First-principles data

(001) Ba4PtP surface [C2/c], 6.3 Å film / r2SCAN / surface energy per unit area 0.29 J/m^2
(010) Nb5Te surface [Cmmm], 6.9 Å film / HSE06 / density of states N(E) averaged over approximately EF ± 0.2 eV 0.631 states/eV per atom
Ta5Ti3C8 [R3m] / r2SCAN / lattice parameter a 3.127 Å / lattice constant c 61.06 Å
Cr3Si-type Ta3Pt / v2-sregTM / density of states N(E) averaged over approximately EF ± 0.4 eV 0.997 states/eV per atom
Sb2S2Te [R-3m], 2D form, 3 layers / PET-OMat-S+D3(BJ) (machine-learned potential) / energy of cleavage 0.32 J/m^2
SrMg2Cu2Sn2 [R-3m] / TM / density of states N(E) averaged over approximately EF ± 0.2 eV 0.238 states/eV per atom
Zr3Pd3Zn2Al [Cm], point defect Ga_Zn, 1 in 12 / r2SCAN / density of states N(E) averaged over approximately EF ± 0.4 eV 0.608 states/eV per atom
NbMnFeAl [F-43m] / TASK / density of states N(E) averaged over approximately EF ± 0.2 eV 0.295 states/eV per atom / mean Fermi velocity ⟨vF⟩ 4.029 10⁵ m/s / DOS spin polarization near EF 25.29 % / largest on-site spin moment 3.456 Bohr magnetons
RuCo2Cu [P4/mmm], neutral Cu vacancy, 32-atom cell, from the pure elements / MACE-MPA-0 (machine-learned potential) / energy of formation 1.57 eV
Sr4IrO6 [R-3c] / PBEsol / formation enthalpy -2.37 eV per atom
Tl2AlF5 [Cmcm] / PBEsol / calculated maximum gap around the Fermi energy 3.887 eV / calculated energy of the lowest unoccupied state relative to the highest occupied state 3.887 eV
(010) TaNb2Mo3 surface [Amm2], 8.0 Å film / HSE06 / calculated energy gap 0.00 eV
Sc7BiTe2Se2 [P1], close pair / optB86b-vdW (remark: doubtful: it includes the strain energy of another functional's geometry) / defect pairing energy (negative when pairing is favourable) -0.852 eV
sodium metathioantimonite (NaSbS2), (001) thin film, about 11 Å thick, with Li for the outermost Na / HSEsol / calculated energy gap 0.90 eV
(010) Ga4N3As surface [Cm], 8.4 Å film / HSEsol / conduction band minimum below the vacuum level 4.03 eV
TiSi4C5 [I-4], neutral Si-on-C antisite (next to 4 Si), 40-atom cell / PBEsol+DMFT / maximum long-time d-shell magnetic moment in the paramagnetic phase 0.048 Bohr magnetons / maximum short-time (τ = 0) d-shell moment 1.412 Bohr magnetons
ScHf3Al8 [P3m1], point defect V_Al⁰ (site 3 of 4), 36-atom cell / TM / density of states N(E) averaged over approximately EF ± 0.4 eV 0.526 states/eV per atom
Sc2AsSe [R-3m], (11-20) surface, 7.6 Å film / HISS / work function φ 3.35 eV
Ag5Cu3 [R-3m] / PBEsol / density of states N(E) averaged over approximately EF ± 0.4 eV 0.300 states/eV per atom
KLa2TaO6 [C2/m], point defect V_K⁰, 40-atom cell / r2SCAN / M_tot per cell 1 Bohr magnetons / largest on-site spin moment 0.128 Bohr magnetons
(10-11) ThCd2 surface [P6/mmm], 13.3 Å film / r2SCAN / surface energy per unit area 0.97 J/m^2
(001) MgS2 surface [Pa-3], 12.1 Å film / TM / ionization energy 5.62 eV
CoNi2Cu2Al5 [P4mm], Pb substituting for Al (next to 6 Al, 4 Co and 4 Cu), 1 in 20 / PBEsol / density of states N(E) averaged over approximately EF ± 0.4 eV 0.368 states/eV per atom / DOS spin polarization near EF -1.38 % / largest on-site spin moment 0.524 Bohr magnetons
Sn2HgS3 [I4/mmm] / PBEsol / bulk modulus K 65 GPa